Calculations on an In atom (neighbours O at 2.05, 2.11, 2.13, 2.14 and 2.23 Å; nearest metal Zn at 2.94 Å; 4.37 Å from the defect) at an O vacancy holding one H (charge 0; as H on metal; the missing O was bonded to 2 In, 1 Ga and 1 Zn; nearest metals In at 1.9 Å, In at 2.5 Å, Zn at 2.6 Å, Ga at 2.9 Å and Zn at 3.4 Å) in low-density a-InGaZnO4 (ρ = 4.75 g/cm³) with HSE06 on r2SCAN geometries (remark: a learned potential made the glass; it may ionize in a larger cell; this form is never the stable one in HSE06) yield an atomic s spin population ρ_s in the PAW sphere of 0.005 electrons, a p spin population ρ_p inside the atom's PAW sphere of 0.000 electrons and a local d spin magnetization in the PAW sphere of 0.000 electrons.
Calculations on a Ga atom (with a share of the trapped electrons; neighbours O at 1.87, 1.88 and 1.89 Å; nearest metal In at 2.76 Å; 1.61 Å from the defect) at an O vacancy with one H 2.5 Å away (charge -1; as H on metal; the missing O was bonded to 2 In and 1 Ga; the metals nearest to the vacant site are In at 1.4 Å, Ga at 1.6 Å, In at 2.2 Å, In at 3.2 Å and In at 3.5 Å) in amorphous oxide with a metal composition of In:Ga:Zn = 10:1:1 with HSE06 ΔSCF on r2SCAN geometries (remark: not checked against measurements; a learned potential made the glass; metals trap two of the electrons, and in HSE06 such forms are almost never as stable as charge +1; without the cell's charged background, about 0.2 eV higher per unit of positive charge) yield a Ga 2p BE shift vs. mean Ga BE of the defect-free film of 0.07 eV.
With r2SCAN+rVV10, we obtain for Hf0.5Zr0.5O2 (polar orthorhombic Pca2₁) doped with Sr on 3.12% of the cation sublattice and charge-balanced by vacancies on 1.56% of O sites ((001) epitaxial film, biaxial strain of -1%, alloy modelled by one Zr16Hf15SrO63 SQS, spatially uniform switching via a tetragonal structure) (remark: not checked against measurements) an activation barrier for ferroelectric switching of 57.4 meV per formula unit, a reaction energy of polarization switching, E_final − E_initial, without dopant rearrangement of 33.0 meV per formula unit and a spontaneous polarization P_s (half the switched charge along c) of 51.4 μC/cm2.
With r2SCAN + T-matrix and Boltzmann transport, we obtain for Na at the Al position in zinc-blende AlSb (defect charge -2, concentration 1e20 cm⁻³, carrier-phonon scattering not included) (remark: this method missed its lab check on dopants that give free carriers) a mean rate of pure mass-difference scattering of phonons by defects at 0.5 THz of 7.3e-05 ns⁻¹, a mean rate of pure mass-difference scattering of phonons by defects at 1 THz of 0.0014 ns⁻¹, a mean rate of pure mass-difference scattering of phonons by defects at 1.5 THz of 0.014 ns⁻¹, a mean rate of pure mass-difference scattering of phonons by defects at 2 THz of 0.078 ns⁻¹ and a mean rate of pure mass-difference scattering of phonons by defects at 3 THz of 0.099 ns⁻¹.